First-principles data

r²SCANh run on GeSi₂ [P-3m1], under biaxial strain of +1% in the (0001) plane finished: calculated Eg (direct) = 1.740 eV